At the PET-OMat-S (machine-learned potential) level, TaNbN2 (Imm2) (Imm2 order with 75% unlike pairs) shows an energy relative to the Imm2 order with 58% unlike pairs of -0.460 meV/atom.